Simulation summary

Si(111), with one H on each top Si atom, then modified (H replaced by F: 2.6 per nm²), recoil ejection of SiF from the surface, kick along the outward normal to the group SiF as a whole, which has 3 Si-Si bonds to the surface and whose Si lies 1.62 Å below the highest atom, 1.15 nm² cell at 0 K by HSE06 on r2SCAN geometries (remark: the same calculation in r2SCAN missed its lab check on differences between elements' cohesive energies) → frozen-atom removal energy (to take neutral SiF far away with every atom frozen) 6.39 eV